DFT results

At the DFT (r2SCAN) level, the strontium silicide SrSi6 (Cmcm) shows a states at the Fermi level per eV per atom of its element (Sr 4d) of 0.28 and a states at the Fermi level per eV per atom of its element (Si 3p) of 0.16.
According to DFT (r2SCAN), NiAu2Zn2 (C2/m) has a states at the Fermi level per eV per atom of its element (Ni 3d) of 0.70, a states at the Fermi level per eV per atom of its element (Au 5d) of 0.073 and a states at the Fermi level per eV per atom of its element (Zn 3d) of 0.008.
At the r²SCAN+rVV10 level, the barium strontium bismuth phosphide Ba2Sr5Bi3P2 (I4/mmm) shows a states at the Fermi level per eV per atom of its element (Ba 5d) of 0.14, a states at the Fermi level per eV per atom of its element (Sr 4d) of 0.12, a states at the Fermi level per eV per atom of its element (Bi 6s) of 0.003, a states at the Fermi level per eV per atom of its element (Bi 6p) of 0.82 and a states at the Fermi level per eV per atom of its element (P 3p) of 0.39.
According to DFT (r2SCAN), W2Mo (I4/mmm) has a states at the Fermi level per eV per atom of its element (W 5d) of 0.35 and a states at the Fermi level per eV per atom of its element (Mo 4d) of 0.40.
At the DFT (r2SCAN) level, intermetallic Ti4Mn3Ru (Pmmm) shows a states at the Fermi level per eV per atom of its element (Ti 3d) of 0.46, a states at the Fermi level per eV per atom of its element (Mn 3d) of 0.77 and a states at the Fermi level per eV per atom of its element (Ru 4d) of 0.15.
According to r²SCAN+rVV10, BaScBi2 (C2/m) has a states at the Fermi level per eV per atom of its element (Ba 5d) of 0.17, a states at the Fermi level per eV per atom of its element (Sc 3d) of 0.18, a states at the Fermi level per eV per atom of its element (Bi 6s) of 0.008 and a states at the Fermi level per eV per atom of its element (Bi 6p) of 0.36.
According to DFT (r2SCAN), intermetallic Ba8NiAu3 (C222) has a states at the Fermi level per eV per atom of its element (Ba 5d) of 0.74, a states at the Fermi level per eV per atom of its element (Ni 3d) of 0.11 and a states at the Fermi level per eV per atom of its element (Au 5d) of 0.020.
According to DFT (r2SCAN), the erbium iron germanide ErFe4Ge2 (Pnnm) has a states at the Fermi level per eV per atom of its element (Er 5d) of 0.38, a states at the Fermi level per eV per atom of its element (Fe 3d) of 0.50, a states at the Fermi level per eV per atom of its element (Ge 4s) of 0.017 and a states at the Fermi level per eV per atom of its element (Ge 4p) of 0.24.